With r²SCAN+rVV10, we obtain for TlInZrSe<sub>3</sub> [P2<sub>1</sub>/m] an E<sub>form</sub> of -1.01 eV per atom.
Calculations on Ag<sub>2</sub>GaBi [R-3m] with r²SCAN yield an E<sub>form</sub> of 0.14 eV per atom.
Calculations on Na3PaPu3Se8 [R-3m] with r²SCAN+rVV10 yield an E<sub>form</sub> of -1.73 eV per atom.
With r²SCAN, we obtain for Sc<sub>5</sub>NbZn<sub>4</sub> [P4/mmm] an E<sub>form</sub> of -0.27 eV per atom.
With r²SCAN, we obtain for Sr3Pd8Cu [R3m] an E<sub>form</sub> of -0.45 eV per atom.
Calculations on Sc2V4Ga3N3 [C2/c] with r²SCAN yield an E<sub>form</sub> of -1.10 eV per atom.
Calculations on NiRu<sub>3</sub>P<sub>2</sub> [Pmc2<sub>1</sub>] with r²SCAN yield an E<sub>form</sub> of -0.42 eV per atom.
Calculations on C14H32Gd2O28 [P-1] with r²SCAN+rVV10 yield an E<sub>form</sub> of -1.11 eV per atom.
With r²SCAN, we obtain for CaNi<sub>4</sub>Cu [F-43m] an E<sub>form</sub> of 0.03 eV per atom.
Calculations on Rb<sub>2</sub>NiOsO<sub>6</sub> [P-3m1] with r²SCAN+U yield an E<sub>form</sub> of -1.36 eV per atom.
With r²SCAN+rVV10, we obtain for C<sub>9</sub>H<sub>14</sub>Cl<sub>6</sub>N<sub>2</sub>O<sub>4</sub> [P2<sub>1</sub>] an E<sub>form</sub> of -0.44 eV per atom.
With r²SCAN+rVV10, we obtain for CsAgH2I4 [I222] an E<sub>form</sub> of -0.50 eV per atom.